Calculated properties

formula; space group; method; remark; formation energy from the elements [eV per atom]
HgSb2S2Cl2; No. 12; HSE06 hybrid DFT; doubtful: it includes the strain energy of another functional's geometry; -0.45